Within DFT (r2SCAN), TiCr2Pt9 (space group P4/mmm) is found to have a lattice constant a of 3.906 Å, a lattice constant c of 11.71 Å, a density of 17.72 g/cm³ and a mean distance to the nearest neighbour of 2.739 Å.